DFT results

| Formula | Case | Method | Remark | ΔE$_{B}$(O 1s, initial state) with respect to the pristine-film O average [eV] | Change in the atom's initial-state O 1s binding energy on introducing the defect [eV] |
|---|---|---|---|---|---|
| amorphous phase of In-Ga-Zn-O with 10:1:1 cation stoichiometry | O atom (bonded to 3 In and 1 Zn; 3.22 Å from the defect) at interstitial H (charge -1; as a hydroxyl; nearest metals Zn at 2.5 Å, In at 2.6 Å, In at 2.8 Å, In at 2.9 Å and In at 3.3 Å) | r2SCAN | not checked against measurements; a learned potential made the glass; it may ionize in a larger cell; metals trap two of the electrons, and in HSE06 such forms are almost never as stable as charge +1; without the cell's charged background, about 0.2 eV higher per unit of positive charge; with the core hole its sign may differ | 0.13 | 0.03 |